Computed values

Compound & Case & Method & Remark & Quadrupole coupling C_Q of ⁷¹Ga [MHz] \\
\hline
low-density a-InGaZnO4 (ρ = 5.53 g/cm³) & Ga atom (bonded to 4 O; to 5 O without the defect; 2.43 Å from the defect) at an O vacancy (charge +2; the missing O was bonded to 2 Ga and 2 Zn; nearest metals Zn at 2.1 Å, Ga at 2.3 Å, Ga at 2.4 Å, Zn at 2.4 Å and Ga at 2.9 Å) & LAK on r2SCAN geometries & such values missed their lab check; a learned potential made the glass & 11.6 \\